Simulation summary

Within SevenNet-0 (machine-learned potential), a neutral Se-on-P antisite in Zn4P6N12Se [I-43m] (46-atom cell, from the pure elements) is found to have a defect formation energy of 5.30 eV. ordered HfSe1.25Te0.75 [Pm] was studied in TM (remark: doubtful: it includes the strain energy of another functional's geometry), where its formation energy from the elements equals -1.17 eV/atom.